Computed values

Formula	Space group	Functional	Theoretical band gap [eV]
PaCl4F	P-1	r2SCAN+rVV10	2.68
CsLuF4	P-3m1	HSE06	8.64
PbBiO2F	P-1	DD-r2SCANH with spin-orbit coupling	3.70
GaIrTiMg	F-43m	HSE06	1.64